TeSe2(100) [C2/m] (outermost layer Se, subsurface Te) was studied in r2SCAN+rVV10, where its surface energy γ equals 0.1 J/m².
The (10-11) surface of Y4RhZn2Al [R-3m] (ending in half a plane of Al over Y) was studied in r2SCAN meta-GGA, where its surface energy γ equals 1.3 J/m².
ZnSeO4·H2O(111) [C2/c] (outermost layer O, subsurface O) was studied in r2SCAN meta-GGA, where its surface energy γ equals 0.4 J/m².
The (101) surface of YSi3 [I4/mmm] (ending in 2 Si over Si) was studied in r2SCAN meta-GGA, where its surface energy γ equals 0.9 J/m².